Computed values

r2SCAN+D3(BJ) predicts that monoclinic Al6SSe5 (space group Cm) has a mean bond length between the Al site and its 4 nearest neighbours of 2.457 Å.
PBE gives trigonal C2NbSi (space group P3m1) a volume of 12.3 Å³ per atom.
revPBE gives tetragonal Sr2ScNbO6 (strontium scandium niobium oxide) (space group I4/m) (remark: doubtful: it includes the strain energy of another functional's geometry) an E_form of -2.96 eV per atom.
PBE predicts that orthorhombic nickel trialuminide (NiAl3) (space group Cmmm) has a volume of 14.2 Å³ per atom.